Calculated properties

crystal	method	shortest nearest-neighbour distance across the interface [angstrom]	interface dipole Δ [eV]
Fm-3m Co2FeAl(110) on P-4m2 AlGaAs2(100) [zincblende (110)]	r2SCAN+rVV10	2.29	0.38
Pm-3m NbO(110) on R3m GeTe(11-20)	r2SCAN+rVV10	2.68	-1.57
monoclinic AlGa3N4 (010) [wurtzite (11-20)] with a CsCl-type TmTl (100) overlayer	r2SCAN+rVV10	2.11	-0.88
rhombohedral CaPdF6 (01-12) with a cubic ScAl3 (111) overlayer	r2SCAN+rVV10	1.70	-2.63